{"formula": "Sm2OS2", "sg": "P21/c", "case": "(010) slab, 3.5 Å thick", "xc": "PET-OMat-S+D3(BJ) (machine-learned potential)", "γ_surf [J m⁻²]": 0.81}
{"formula": "AgPd2Ti2", "sg": "P4/mbm", "case": "(100) slab, 14.8 Å thick", "xc": "r2SCAN", "γ_surf [J m⁻²]": 1.96}
{"formula": "SnRu2Mg2", "case": "(100)-oriented film, approximately 10 Å thick, indexed in the ordered unit cell, with Zn on the outermost Mg sites", "xc": "r2SCAN", "theoretical bandgap energy [eV]": 0.00}
{"formula": "Ti2PS2", "sg": "R-3m", "case": "free-standing 2D crystal, 2-layer slab", "xc": "HSE06+D3(BJ)", "remark": "doubtful", "vacuum work function [eV]": 5.62}